DFT results

Crystal	Symmetry	Functional	Result
Ca3Mg2Au2P4	P-3m1	r²SCAN	B/G 1.68; longitudinal speed of sound 5.09 km/s; shear wave velocity 2.93 km/s; average elastic wave velocity v_m 3.26 km/s; characteristic Debye temperature Θ 350 K; κ_min 0.80 W m⁻¹ K⁻¹
TlGaCl5	P-1	r2SCAN+rVV10	average partial charge on thallium by Bader partitioning 1.10 e; average partial charge on gallium by Bader partitioning 1.66 e; average partial charge on chlorine by Bader partitioning -0.55 e